formula  system  functional  remark  E_seg at the most stable site (reference: most stable site in bulk Ru, negative = bound) [eV]
C at the Σ7 (21-30)[0001] symmetric tilt grain boundary in hcp Ru  1.64 solute atoms per nm²  RPBE  the same calculation in r2SCAN missed its lab check  -1.13